DFT results

HSE06 hybrid DFT run on trigonal TiSnTaSe6 (P3m1, trigonal) (remark: doubtful: it includes the strain energy of another functional's geometry) finished: ΔEf = -0.82 eV per atom
DFT (PBEsol) run on PtSbS (P213), at 4 GPa finished: atomic volume = 19.0 Å3/atom
DFT (PBEsol) run on orthorhombic Sc4In3Se (Cmmm, orthorhombic) finished: atomic volume = 22.9 Å3/atom
r2SCAN+D3(BJ)+SOC run on Rb2LaSbTe3S (Pm) finished: directionally averaged hole effective mass (harmonic mean) = 0.703 m_0
BEEF-vdW run on rhombohedral Pd3AgSn2Sb6 (R-3, rhombohedral) finished: computed band gap = 0.00 eV
rev-vdW-DF2 run on trigonal Nb3TeI7 (P3m1, trigonal) finished: atomic volume = 31.7 Å3/atom
r2SCAN meta-GGA run on ε-Bi2O3 (Pccn) finished: directionally averaged hole effective mass (harmonic mean) = 0.859 m_0
HSEsol run on tetragonal Rb2PbBr2I2 (I4/mmm, tetragonal) finished: computed min. direct gap = 2.603 eV, directionally averaged hole effective mass (harmonic mean) = 0.316 m_0
DFT (PBEsol) run on cubic Na2LiNiH6 (Fm-3m, cubic) finished: density of electronic states g(E) within roughly 0.2 eV on either side of the Fermi level = 0.250 states/eV per atom
DFT (PBEsol) run on rhombohedral In6AlP5Sb2 (R3m, rhombohedral) finished: ΔEf = -0.13 eV per atom
PET-MAD-S 1.6+D3(BJ) (machine-learned potential) run on trigonal ordered Al0.5Ga0.5N (P3m1, trigonal), ordering with P3m1 symmetry, 50% of pairs unlike finished: E_rel (reference: P3m1 ordering, 25% unlike pairs) = -0.339 meV/atom
revTPSS run on orthorhombic NaBa2Sr2B3N6 (Fmmm, orthorhombic) finished: average electron effective mass = 0.38 m_0